MnCu2 [P-3m1], (0001) surface, 18.7 Å film by DFT-LDA (remark: doubtful) -> WF 5.43 eV
(100) tetragonal BaCu2As2 surface [#139], 6.3 Å thin film by rev-vdW-DF2 -> WF 4.00 eV
(010) monoclinic AuCu4Al5 surface [#8], 6.2 Å thin film by BLYP -> WF 4.07 eV
Al [Fm-3m], (111) surface, 16.2 Å film by DFT (PBEsol) -> WF 4.10 eV [experimental value: work function 4.26 eV (fcc, (111) face, photoelectric)]
(010) orthorhombic HfWO4 surface [#65], 3.5 Å thin film by r2SCAN meta-GGA -> WF 4.70 eV
TiAl [Pmmm], (110) surface, 4.7 Å film by DFT (PBEsol) -> WF 4.19 eV
(010) orthorhombic TaW surface [#35], 4.6 Å thin film by DFT (PBEsol) -> WF 4.75 eV
BeNi [Pm-3m], (110) surface, 9.1 Å film by r2SCAN meta-GGA -> WF 5.20 eV
(0001) hexagonal Cu3Sn surface [#194], 4.3 Å thin film by PBEsol+D3 -> WF 4.49 eV
(110) cubic LiCdPtSn surface [#216], 9.2 Å thin film by DFT (PBEsol) -> WF 4.15 eV
ScAu2In, (110) slab, thickness ≈ 7 Å by DFT (PBEsol) -> WF 4.25 eV
TiHfCN [R3m], (11-20) surface, 9.4 Å film by DFT (PBE) -> WF 2.98 eV
(110) cubic PtNiSi surface [#216], 9.7 Å thin film by DFT (PBEsol) -> WF 5.13 eV
(100) tetragonal NaMnSb surface [#129], 6.5 Å thin film by DFT (PBEsol) (remark: not the ground state) -> WF 3.16 eV
(010) orthorhombic WGeSi surface [#63], 4.0 Å thin film by DFT (PBE) -> WF 4.39 eV
Au5Ag, (110) slab, ~8 Å slab cut parallel to {210} of the cubic parent structure, with Pt occupying the outermost Au sites by DFT (PBEsol) -> WF 5.33 eV